Compound  Symmetry  System  Functional  Result  measured
monoclinic ordered Ge0.75Sn0.25O2  P2/m  -  r2SCAN  V/N 10.0 Å3/atom  -
rhombohedral LiRuF6  R-3  -  PBEsol+DMFT  long-time d-shell moment in the paramagnet (maximum over sites) 2.597 μB; largest unscreened (instantaneous) d-shell local moment 2.826 μB  -
hexagonal BaLa  P-6m2  -  PBEsol  product of resistivity and electron mean free path in the ab plane 13.45 10⁻¹⁶ Ω m²; product of resistivity and electron mean free path along the c direction 11.08 10⁻¹⁶ Ω m²; isotropic Poisson ratio (VRH) 0.280; longitudinal sound velocity v_l (polycrystalline) 2.233 km/s; polycrystalline transverse sound velocity 1.234 km/s; Debye characteristic temperature from elastic data 117.5 K  -
cubic Ba2LuAuO6  Fm-3m  -  PBEsol  softest optical mode frequency at q = 0 (negative if unstable) 49.68 cm^-1; mean electronic dielectric constant ε_∞ 6.467; average κ_L at room temperature 4.723 W m-1 K-1; κ_l,avg (300 K, no isotope scattering) 4.734 W m-1 K-1; directionally averaged long-wavelength refractive index 2.543; double refraction (n_e − n_o) 0.000  -
orthorhombic RbTlCu2I4  I222  -  HSE06  V/N 42.0 Å3/atom  -
Cd6S2Te3Se  Cm  -  r2SCAN  computed bandgap 0.56 eV  -
BaLaGa2O6  Fm-3m  -  PBEsol  softest optical mode frequency at q = 0 (negative if unstable) -152.0 cm^-1  -
gray antimony (Sb)  -  (10-10) in-plane biaxial strain of +3%  r2SCAN  c 11.97 Å; density ρ 6.160 g/cm3; mean NN distance 2.901 Å; minimum first-shell coordination distance d_min of Sb 2.901 Å; maximum first-shell Sb–neighbour separation r_max 3.556 Å; out-of-plane strain ε_⊥ for the (10-10) orientation -2.045 %  unstrained Sb (A7, R-3m): a = 4.307, c = 11.273 Å (299 K); unstrained Sb (antimony, A7 (arsenic type), R-3m): density 6.7 g/cm³